DFT results

## Cs2Cu2TiSe4 in P42/mcm, at 1.5 GPa
GGA-PBEsol results
change in volume: -4.027 %

## lithium niobite (LiNbO2)
PBE0@PBE results
calculated band gap: 3.1 eV

## ordered W0.75Mo0.25S2 in Imm2, uniaxial [100] strain of -4.5%
PBE+D3(BJ) results
volume: 17 Å³ per atom

## Nb6CoCu in Pm-3, uniaxial [001] strain of -1.6%
SevenNet-l3i5 (machine-learned potential) results
volume: 17 Å³ per atom